Ca2Sb (I4/mmm)
functional: PET-MAD-S 1.6 (machine-learned potential)
ΔH<sub>f</sub>: -1.06 eV per atom

Sr2ZrTiO6 (P4mm)
functional: DFT-PBEsol
ΔH<sub>f</sub>: -3.28 eV per atom

KSbS<sub>2</sub> (No. 166)
functional: DFT-PBE
ΔH<sub>f</sub>: -0.70 eV per atom

MgTl<sub>2</sub>As<sub>2</sub> (No. 166)
functional: PET-MAD-S 1.6 (machine-learned potential)
ΔH<sub>f</sub>: -0.16 eV per atom

GeSi5C6 (P3m1)
functional: DFT-PBEsol
ΔH<sub>f</sub>: -0.16 eV per atom

Ge<sub>4</sub>NH<sub>4</sub>Br, ultrathin sheet
functional: DFT-PBEsol
ΔH<sub>f</sub>: 0.24 eV per atom

Y<sub>3</sub>Sc<sub>2</sub>Al<sub>3</sub>N<sub>8</sub> (No. 8)
functional: PET-OMAD-S (machine-learned potential)
ΔH<sub>f</sub>: -1.55 eV per atom

Ta<sub>2</sub>W<sub>2</sub>CN<sub>3</sub> (No. 8)
functional: DFT (LDA)
remark: doubtful: it includes the strain energy of another functional's geometry
ΔH<sub>f</sub>: -0.52 eV per atom

Co<sub>2</sub>CuAl<sub>2</sub> (No. 139)
functional: DFT-PBEsol
ΔH<sub>f</sub>: -0.27 eV per atom

Cu<sub>3</sub>Zn<sub>5</sub>O<sub>8</sub> (No. 38)
functional: DFT (LDA)
ΔH<sub>f</sub>: -1.29 eV per atom

Cu<sub>4</sub>S<sub>2</sub>SeTe (No. 160)
functional: DFT-PBE
ΔH<sub>f</sub>: -0.13 eV per atom

wurtzite HgTe, relaxed from Cmc2_1
functional: DFT-PBEsol
ΔH<sub>f</sub>: -0.14 eV per atom
experimental value: HgTe (F-43m): formation enthalpy -7.6 kcal/mol (298 K)